Within hybrid DFT (HSE06), the Ag_Si defect in 4H-silicon carbide (Wyckoff 2b site, 4-fold coordinated by C, mean neighbour distance 1.89 Å) (remark: less sure for a partly filled d or f shell; the host's gap may be too narrow) is found to have a (1+/0) charge transition level above the VBM of 0.33 eV, a (1+/0) charge transition level below the CBM of 2.81 eV, a (0/1-) charge transition level above the VBM of 1.46 eV, a (0/1-) charge transition level below the CBM of 1.68 eV, a (1-/2-) charge transition level above the VBM of 2.07 eV and a (1-/2-) charge transition level below the CBM of 1.07 eV.
The Hg_Hf defect in m-hafnia (total spin moment of 0 μB in the +2 charge state and 1 μB in the +1 charge state) was studied in DD-r2SCAN, where its (2+/1+) charge transition level above the VBM equals 1.25 eV and its (2+/1+) charge transition level below the CBM equals 5.33 eV.
The Co_B defect in c-boron arsenide (total spin moment of 2 μB in the 0 charge state and 3 μB in the -1 charge state) was studied in DD-r2SCAN, where its (0/1-) charge transition level above the VBM equals 0.41 eV and its (0/1-) charge transition level below the CBM equals 1.47 eV.
Zn_Ga in free-standing monolayer GaS was studied in rev-vdW-DF2 (remark: such values missed their lab check), where its (1+/0) charge transition level above the VBM equals 0.24 eV, its (1+/0) charge transition level below the CBM equals 2.19 eV, its ε(+1/0) vs. vacuum equals -6.21 eV, its (0/1-) charge transition level above the VBM equals 0.86 eV, its (0/1-) charge transition level below the CBM equals 1.57 eV and its ε(0/-1) vs. vacuum equals -5.58 eV.
Interstitial As in β-Si3N4 in P63/m was studied in r2SCAN with HSE06 band edges (remark: a lower state may be missing; a charge may not be stable; an unsure finite-size correction; the carriers may be the host's own; the host's gap may be too narrow), where its (3+/2+) charge transition level above the VBM equals 0.14 eV and its (3+/2+) charge transition level below the CBM equals 5.63 eV.
Within HSE06 on r2SCAN geometries, Zn interstitial in hydrogenated amorphous silicon carbonitride (a-SiCN:H, 21 at.% H) (average of the lowest-energy sites of the cells) (remark: not checked against measurements; the glass is a bond-switching model; the guest binds to a flaw of the glass in some cells) is found to have a (2+/0) charge transition level above the VBM of 1.20 eV.
The Na_Mo defect in 3R-molybdenum disulphide was studied in r2SCAN+rVV10 with HSE06 band edges (remark: a charge may not be stable; an unsure finite-size correction), where its (2-/3-) charge transition level above the VBM equals 1.36 eV and its (2-/3-) charge transition level below the CBM equals 0.07 eV.
Ge_Se in free-standing puckered monolayer GeSe was studied in rev-vdW-DF2 (remark: the same atoms are lower as another defect; such values missed their lab check), where its (0/1-) charge transition level above the VBM equals 0.72 eV, its (0/1-) charge transition level below the CBM equals 0.47 eV and its ε(0/-1) vs. vacuum equals -3.99 eV.
Within rev-vdW-DF2, Sn_Ga in free-standing monolayer GaTe (remark: such values missed their lab check) is found to have a (1+/0) charge transition level above the VBM of 0.85 eV, a (1+/0) charge transition level below the CBM of 0.60 eV, an ε(+1/0) vs. vacuum of -4.65 eV, a (0/1-) charge transition level above the VBM of 1.38 eV, a (0/1-) charge transition level below the CBM of 0.08 eV and an ε(0/-1) vs. vacuum of -4.12 eV.
a vacancy of S beside a vacancy of S in free-standing monolayer PdS2 (pentagonal) was studied in r2SCAN+rVV10 (remark: such values missed their lab check), where its (1+/0) charge transition level above the VBM equals -0.10 eV, its (1+/0) charge transition level below the CBM equals 1.54 eV, its ε(+1/0) vs. vacuum equals -5.86 eV, its (0/1-) charge transition level above the VBM equals 1.26 eV, its (0/1-) charge transition level below the CBM equals 0.17 eV and its ε(0/-1) vs. vacuum equals -4.49 eV.
chlorine adatom on free-standing single-layer 1T-HfS2 was studied in r2SCAN+rVV10 (remark: such values missed their lab check), where its (1+/1-) charge transition level above the VBM equals 0.59 eV, its (1+/1-) charge transition level below the CBM equals 1.04 eV and its ε(+1/-1) vs. vacuum equals -6.12 eV.
The O_i defect in boron nitride in F-43m was studied in r2SCAN with HSE06 band edges (remark: a lower state may be missing; the host's gap may be too narrow), where its (1+/0) charge transition level above the VBM equals 1.61 eV and its (1+/0) charge transition level below the CBM equals 4.18 eV.
The (F_i + Te_Si) complex in silicon-I (lowest-energy configuration for each charge state) was studied in DFT (r2SCAN) (remark: one charge would lose its carrier to a band), where its (1+/0) charge transition level above the VBM equals 0.81 eV, its pressure derivative of the (+1/0) level position above the valence-band maximum equals -12 meV/GPa and its d[E_C − ε(+1/0)]/dP equals -6 meV/GPa.
Within DD-r2SCAN, Pd on Ga's site in beta-Ga2O3 in C2/m (in its lowest form at each charge) (remark: not checked against measurements) is found to have a (0/1-) charge transition level above the VBM of 3.63 eV, a pressure derivative of the (0/-1) level position above the valence-band maximum of 29 meV/GPa and a d[E_C − ε(0/-1)]/dP of 16 meV/GPa.
The Cu_i defect in hexagonal indium nitride was studied in DD-RSH-CAM (remark: an unsure finite-size correction; a lower state may be missing; less sure for a partly filled d or f shell; a charge may not be stable; this method missed its lab check), where its (2+/1+) charge transition level above the VBM equals 0.29 eV and its (2+/1+) charge transition level below the CBM equals 0.39 eV.
Within hybrid DFT (HSE06), the Ti_Ta defect in B-tantala in C2/c (remark: less sure for a partly filled d or f shell; the host's gap is unsure; this method missed its lab check) is found to have a (1-/2-) charge transition level above the VBM of 4.28 eV and a (1-/2-) charge transition level below the CBM of 0.48 eV.
Within r2SCAN+rVV10 on r2SCAN geometries, an extra K atom in porous organosilicate glass (SiCOH) with two methyl groups to three Si (mean over cells' lowest sites) (remark: not checked against measurements; the glass is a bond-switching model; charge or spin leaves the guest in some cells) is found to have a (1+/0) charge transition level above the VBM of 5.30 eV.
The W_Ga defect in GaAl7N8 in Cm (chemically ordered alloy) was studied in r2SCAN with HSE06 band edges (remark: spin-orbit coupling matters here, and is left out; less sure for a partly filled d or f shell; an unsure finite-size correction; the host's gap may be too narrow), where its (3+/2+) charge transition level above the VBM equals 1.70 eV and its (3+/2+) charge transition level below the CBM equals 3.53 eV.
Within DD-RSH-CAM, the Au_Hf defect in HZO in P-1 (chemically ordered alloy) (remark: spin-orbit coupling matters here, and is left out; less sure for a partly filled d or f shell) is found to have a (1+/1-) charge transition level above the VBM of 1.84 eV, a (1+/1-) charge transition level below the CBM of 4.68 eV, a (1-/2-) charge transition level above the VBM of 3.78 eV, a (1-/2-) charge transition level below the CBM of 2.74 eV, a (2-/3-) charge transition level above the VBM of 4.18 eV and a (2-/3-) charge transition level below the CBM of 2.33 eV.
Within r2SCAN+rVV10, Mg substituting for Sn in free-standing monolayer 1T-SnS2 (remark: the same atoms are lower as another defect; such values missed their lab check) is found to have a (2+/1+) charge transition level above the VBM of -0.38 eV, a (2+/1+) charge transition level below the CBM of 2.33 eV, an ε(+2/+1) vs. vacuum of -7.49 eV, a (1+/0) charge transition level above the VBM of 0.17 eV, a (1+/0) charge transition level below the CBM of 1.78 eV and an ε(+1/0) vs. vacuum of -6.94 eV.
Within DD-r2SCAN, the As_C defect in cubic diamond (carbon) (total spin moment of 0 μB in the +1 charge state and 1 μB in the 0 charge state) is found to have a (1+/0) charge transition level above the VBM of 5.25 eV and a (1+/0) charge transition level below the CBM of 0.33 eV.
The Si_Ti defect in rutile (titanium dioxide) was studied in r2SCAN with HSE06 band edges + a polaron self-interaction correction (remark: a charge may not be stable; may be too deep; the host's gap is unsure; the carriers probably lie mostly on the host's atoms), where its (2+/1+) charge transition level above the VBM equals 0.26 eV and its (2+/1+) charge transition level below the CBM equals 3.11 eV.
The H_Sb defect in B3 aluminum antimonide was studied in r2SCAN+rVV10 with HSE06 band edges (remark: spin-orbit coupling matters here, and is left out; a charge may not be stable), where its (0/1-) charge transition level above the VBM equals 0.96 eV, its (0/1-) charge transition level below the CBM equals 0.80 eV, its (1-/2-) charge transition level above the VBM equals 1.03 eV and its (1-/2-) charge transition level below the CBM equals 0.73 eV.
S on Sn's site in free-standing monolayer SnS (puckered) was studied in hybrid DFT (HSE06) (remark: the same atoms are lower as another defect; one charge is never the lowest in HSE06 (negative U); such values missed their lab check), where its (1+/0) charge transition level above the VBM equals 0.15 eV, its (1+/0) charge transition level below the CBM equals 2.08 eV, its ε(+1/0) vs. vacuum equals -5.06 eV, its (0/1-) charge transition level above the VBM equals 1.16 eV, its (0/1-) charge transition level below the CBM equals 1.07 eV and its ε(0/-1) vs. vacuum equals -4.05 eV.